Crystal	Symmetry	Case	Method	Result
bismuth oxyselenide	I4/mmm	-2.4% uniaxial deformation along [001], cell otherwise fixed	PBEsol+D3(BJ)	strain energy 4.828 meV atom⁻¹; uniaxial stress (tension positive) -3.653 GPa
Ge2 N2 O1	Cmc2$_1$	biaxial ε$_∥$ = -2%, (010) plane	PET-OMat-S (machine-learned potential)	strain energy 7.494 meV atom⁻¹; average in-plane normal stress (+ tensile, − compressive) -4.254 GPa